DFT (r2SCAN) gives MgZn3Te4 (Amm2) a ΔEf of -0.67 eV per atom. hybrid DFT (HSE06) predicts that CdGa3 (P4/mmm) (remark: doubtful: it includes the strain energy of another functional's geometry) has a ΔEf of 0.09 eV per atom. DFT-PBEsol gives In2SSe2 (I41md) a ΔEf of -0.47 eV per atom. vdW-DF-C09 gives Hf2S3Se (C2/m) (remark: doubtful: it includes the strain energy of another functional's geometry) a ΔEf of -1.72 eV per atom.